| formula | space group | system | theory | remark | result |
|---|---|---|---|---|---|
| GaTaO4 | Pnc2, orthorhombic | V_{O}^0 defect (next to 2 Ga and 1 Ta), calculated in a cell of 24 atoms | HSE | - | average nearest-neighbor outward relaxation at the defect site -0.137 Å; greatest distance moved by any host atom 0.678 Å |
| Ta4Nb3W | P4/mmm, tetragonal | V_{W}^0 defect, calculated in a cell of 32 atoms | r²SCAN | - | average nearest-neighbor outward relaxation at the defect site -0.019 Å; greatest distance moved by any host atom 0.039 Å |
| ZnGa4GeN6 | Cm, monoclinic | V_{Ga}^0 defect (site 2 of 2), calculated in a cell of 36 atoms | r²SCAN | - | average nearest-neighbor outward relaxation at the defect site 0.160 Å; greatest distance moved by any host atom 0.198 Å |
| ordered Cd0.5Zn0.5O | P3m1, trigonal | V_{Cd}^0 defect (site 1 of 3), calculated in a cell of 36 atoms | r²SCAN | - | average nearest-neighbor outward relaxation at the defect site 0.118 Å; greatest distance moved by any host atom 0.234 Å |
| ordered CdS0.25Se0.5Te0.25 | R3m, rhombohedral | S_{Se}^0 defect (site 1 of 2), calculated in a cell of 32 atoms | r²SCAN | - | average nearest-neighbor outward relaxation at the defect site -0.078 Å; greatest distance moved by any host atom 0.089 Å |
| ordered In0.25Ga0.75P0.5Sb0.5 | P-4m2, tetragonal | P_{Sb}^0 defect, calculated in a cell of 32 atoms | r²SCAN | - | average nearest-neighbor outward relaxation at the defect site -0.190 Å; greatest distance moved by any host atom 0.211 Å |
| FeCo2 | R3m | neutral Co-on-Fe antisite (6-fold site), 24-atom cell | GGA-PBEsol | - | average nearest-neighbor outward relaxation at the defect site 0.000 Å; greatest distance moved by any host atom 0.016 Å |
| Sc6As3SeS2 | C2/m, monoclinic | V_{Sc}^0 defect (next to 3 As and 3 S), calculated in a cell of 36 atoms | r²SCAN | - | average nearest-neighbor outward relaxation at the defect site 0.031 Å; greatest distance moved by any host atom 0.089 Å |
| ZrRh2Cu | P4/mmm, tetragonal | V_{Rh}^0 defect, calculated in a cell of 32 atoms | r²SCAN | - | average nearest-neighbor outward relaxation at the defect site -0.016 Å; greatest distance moved by any host atom 0.069 Å |
| IrNi2Ge | P4/mmm, tetragonal | V_{Ge}^0 defect, calculated in a cell of 32 atoms | r²SCAN | - | average nearest-neighbor outward relaxation at the defect site -0.035 Å; greatest distance moved by any host atom 0.043 Å |
| SrPdF6 | R-3, rhombohedral | V_{F}^0 defect, calculated in a cell of 32 atoms | r²SCAN | - | average nearest-neighbor outward relaxation at the defect site -0.361 Å; greatest distance moved by any host atom 0.838 Å |
| IrBiSb | P-1 | neutral Sb-on-Bi antisite, 36-atom cell | HSE | - | average nearest-neighbor outward relaxation at the defect site -0.052 Å; greatest distance moved by any host atom 0.063 Å |
| Sc3Cu2Zn | P-3m1, trigonal | V_{Cu}^0 defect (site 3 of 3), calculated in a cell of 36 atoms | r²SCAN | - | average nearest-neighbor outward relaxation at the defect site 0.015 Å; greatest distance moved by any host atom 0.079 Å |
| In6P2As3Sb | P1, triclinic | Sb_{As}^0 defect (site 1 of 3), calculated in a cell of 24 atoms | r²SCAN | - | average nearest-neighbor outward relaxation at the defect site 0.117 Å; greatest distance moved by any host atom 0.140 Å |
| Pd9Ni2Te | P4/mmm, tetragonal | Pd_{Ni}^0 defect, calculated in a cell of 24 atoms | GGA-PBEsol | - | average nearest-neighbor outward relaxation at the defect site 0.030 Å; greatest distance moved by any host atom 0.050 Å |
| ordered GaSe0.75S0.25 | P-6m2, hexagonal | V_{Se}^0 defect (site 3 of 3), calculated in a cell of 48 atoms | r²SCAN+D3(BJ) | - | average nearest-neighbor outward relaxation at the defect site -0.350 Å; greatest distance moved by any host atom 0.352 Å |
| Ti2V3Fe | R-3m, rhombohedral | v_{Ti}^0 defect, calculated in a cell of 24 atoms | r²SCAN | - | average nearest-neighbor outward relaxation at the defect site 0.027 Å; greatest distance moved by any host atom 0.117 Å |
| SrCaNI | P63mc | neutral Ca vacancy, 32-atom cell | r²SCAN | - | average nearest-neighbor outward relaxation at the defect site 0.256 Å; greatest distance moved by any host atom 0.258 Å |
| V2MoCr | P4/mmm | neutral V-on-Mo antisite, 32-atom cell | r²SCAN | - | average nearest-neighbor outward relaxation at the defect site -0.002 Å; greatest distance moved by any host atom 0.036 Å |
| Ca2CoNi3P4 | P-4m2, tetragonal | Ca_{Co}^0 defect, calculated in a cell of 40 atoms | r²SCAN | - | average nearest-neighbor outward relaxation at the defect site 0.271 Å; greatest distance moved by any host atom 0.271 Å |
| TiTaNbIr | F-43m | neutral Nb-on-Ta antisite, 32-atom cell | r²SCAN | - | average nearest-neighbor outward relaxation at the defect site 0.001 Å; greatest distance moved by any host atom 0.011 Å |
| InGa3As2Sb2 | C2 | neutral In-on-As antisite, 32-atom cell | r²SCAN | - | average nearest-neighbor outward relaxation at the defect site 0.122 Å; greatest distance moved by any host atom 0.194 Å |
| Rb2PdHg2Cl8 | C2/m, monoclinic | Pd_{Hg}^0 defect, calculated in a cell of 26 atoms | HSE | - | average nearest-neighbor outward relaxation at the defect site -0.007 Å; greatest distance moved by any host atom 0.937 Å |
| Pd5Au2Zn2 | C2/m, monoclinic | V_{Pd}^0 defect (next to 3 Au, 6 Pd and 3 Zn), calculated in a cell of 36 atoms | r²SCAN | - | average nearest-neighbor outward relaxation at the defect site -0.030 Å; greatest distance moved by any host atom 0.148 Å |
| In3Ga4AsSb6 | Cm | neutral In-on-Sb antisite (site 3 of 6), 42-atom cell | r²SCAN | - | average nearest-neighbor outward relaxation at the defect site -0.037 Å; greatest distance moved by any host atom 0.073 Å |
| CaPd6As4 | P-6m2, hexagonal | V_{Pd}^0 defect (11-fold site), calculated in a cell of 33 atoms | r²SCAN | - | average nearest-neighbor outward relaxation at the defect site -0.025 Å; greatest distance moved by any host atom 0.120 Å |
| BaIrPdIn2 | P4/nmm | neutral In-on-Ir antisite, 30-atom cell | r²SCAN | - | average nearest-neighbor outward relaxation at the defect site 0.218 Å; greatest distance moved by any host atom 0.395 Å |
| ordered TiVGe0.5Si0.5 | P4mm, tetragonal | Ge_{Ti}^0 defect (next to 4 Ge and 1 Si), calculated in a cell of 24 atoms | r²SCAN | - | average nearest-neighbor outward relaxation at the defect site 0.062 Å; greatest distance moved by any host atom 0.085 Å |
| Nb2In | I4/mmm | neutral Nb vacancy, 27-atom cell | r²SCAN | doubtful: the result may have an error that comes from the set-up or the analysis | average nearest-neighbor outward relaxation at the defect site -0.017 Å |
| Ta3Mo5 | I4mm, tetragonal | V_{Ta}^0 defect (next to 8 Mo and 6 Ta), calculated in a cell of 32 atoms | r²SCAN | doubtful: the result may have an error that comes from the set-up or the analysis | average nearest-neighbor outward relaxation at the defect site -0.025 Å |
| InGa3Al2N6 | C222, orthorhombic | In_{Ga}^0 defect (site 2 of 2), calculated in a cell of 24 atoms | r²SCAN | - | average nearest-neighbor outward relaxation at the defect site 0.150 Å; greatest distance moved by any host atom 0.157 Å |
| TiIrO4 | Pmn21, orthorhombic | Ti_{Ir}^0 defect, calculated in a cell of 48 atoms | r²SCAN | - | average nearest-neighbor outward relaxation at the defect site -0.018 Å; greatest distance moved by any host atom 0.073 Å |